DFT results

According to r2SCAN meta-GGA, Sc3N2S (No. 164) has an electrical resistivity of a square nanowire 8 nm wide at 300 K (r2SCAN) of 26.5 uOhm cm and a ρ_ph(300 K) × density of 65.8 μΩ cm g/cm³.
At the r²SCAN+rVV10 level, K2MgSnI6 (P312) (remark: without LO-TO splitting) shows a highest Γ-point phonon frequency of 194 cm^-1.
According to r2SCAN meta-GGA, GaAgPt2Ni3Te2 (No. 107) has a formation energy of -0.23 eV/atom.
At the r²SCAN, for the best-conducting or the mean polarisation level, ZrNiAl-type SnPtLa (wavelength: 633, thickness: 10) shows a lowest plasmon energy (best-conducting or mean polarization) of 13.48 eV.